Simulation summary

Task: estimate the harmonic transition-state theory on r2SCAN+rVV10//rev-vdW-DF2 result for the reaction Mo(NH3)F6* → Mo(NH2)F6* + H* on Mo/N-terminated β-Mo2N(001) (remark: the same calculation in rev-vdW-DF2 missed its lab check on barriers; may include the slab's own magnetism; the barrier may be too low, as DFT didn't follow the whole path).
Answer: log10 of the forward rate constant in s⁻¹ (200 °C) -9.2, log10 of the forward rate constant in s⁻¹ (300 °C) -5.7, log10 of the forward rate constant in s⁻¹ (400 °C) -3.2 and log10 of the backward rate constant in s⁻¹ (300 °C, per site at unit coverages) -2.3

Q: What does harmonic transition-state theory on rev-vdW-DF2 give for the reaction CH3C(CH3)N* → CH3C(CH2)N* + H* on Si-terminated NiSi2(111) (remark: this method missed its lab check on barriers)?
A: The log10 of the forward rate constant in s⁻¹ (200 °C) is 1.1, the log10 of the forward rate constant in s⁻¹ (300 °C) is 3.0, the log10 of the forward rate constant in s⁻¹ (400 °C) is 4.3 and the log10 of the backward rate constant in s⁻¹ (300 °C, per site at unit coverages) is 3.8.

Q: What does harmonic transition-state theory on r2SCAN+rVV10//rev-vdW-DF2 give for the elementary step CH3CH2CH2CH2* + * → CH3CH2CHCH2* + H* on Ir(211) (remark: the same calculation in rev-vdW-DF2 missed its lab check on barriers)?
A: The log10 of the forward rate constant in s⁻¹ (200 °C) is 12.8, the log10 of the forward rate constant in s⁻¹ (300 °C) is 12.8, the log10 of the forward rate constant in s⁻¹ (400 °C) is 12.8 and the log10 of the backward rate constant in s⁻¹ (300 °C, per site at unit coverages) is 4.2.

Q: What does harmonic transition-state theory on r2SCAN+rVV10//rev-vdW-DF2 give for the reaction Ru(cyclo[CCHCHCHCH])(Cp)* → Ru(Cp)* + cyclo[CCHCHCHCH]* on Ru(10-15) (remark: the same calculation in rev-vdW-DF2 missed its lab check on barriers)?
A: The log10 of the forward rate constant in s⁻¹ (200 °C) is 5.1, the log10 of the forward rate constant in s⁻¹ (300 °C) is 6.5, the log10 of the forward rate constant in s⁻¹ (400 °C) is 7.4 and the log10 of the backward rate constant in s⁻¹ (300 °C, per site at unit coverages) is -3.5.

Task: estimate the harmonic transition-state theory on optB88-vdW//rev-vdW-DF2 result for the reaction CH3C(O)CHCHCHCHCH* → CH2C(O)CHCHCHCHCH* + H* on Mo(110) (remark: the same calculation in rev-vdW-DF2 missed its lab check on barriers).
Answer: log10 of the forward rate constant in s⁻¹ (200 °C) 4.9, log10 of the forward rate constant in s⁻¹ (300 °C) 6.3, log10 of the forward rate constant in s⁻¹ (400 °C) 7.3 and log10 of the backward rate constant in s⁻¹ (300 °C, per site at unit coverages) 0.7

Task: estimate the harmonic transition-state theory on rev-vdW-DF2 result for the reaction CCCCC* → CCCC* + C* on Si-terminated tetragonal MoSi2(112) (remark: this method missed its lab check on barriers; the surface itself rearranges).
Answer: log10 of the forward rate constant in s⁻¹ (200 °C) -6.3, log10 of the forward rate constant in s⁻¹ (300 °C) -2.8, log10 of the forward rate constant in s⁻¹ (400 °C) -0.3 and log10 of the backward rate constant in s⁻¹ (300 °C, per site at unit coverages) 4.8

Task: estimate the harmonic transition-state theory on r2SCAN+rVV10//rev-vdW-DF2 result for the decomposition of chemisorbed or physisorbed C2H6 to surface-bound C2H5 and H on N/Ti-terminated TiN(100) (remark: the same calculation in rev-vdW-DF2 missed its lab check on barriers).
Answer: log10 of the forward rate constant in s⁻¹ (200 °C) -2.5, log10 of the forward rate constant in s⁻¹ (300 °C) -0.1, log10 of the forward rate constant in s⁻¹ (400 °C) 1.6, log10 of the backward rate constant in s⁻¹ (300 °C, per site at unit coverages) 6.8 and log10 of the reaction probability per collision from the gas (300 °C) -11.8

Q: What does harmonic transition-state theory on RPBE//rev-vdW-DF2 give for SiH3SiH2SiH2* → SiH3SiH2* + SiH2* on Si-terminated Mo3Si(110) (remark: an adsorbate has partly split; further bonds break past the saddle)?
A: The log10 of the forward rate constant in s⁻¹ (200 °C) is 7.5, the log10 of the forward rate constant in s⁻¹ (300 °C) is 8.3, the log10 of the forward rate constant in s⁻¹ (400 °C) is 8.9 and the log10 of the backward rate constant in s⁻¹ (300 °C, per site at unit coverages) is 2.3.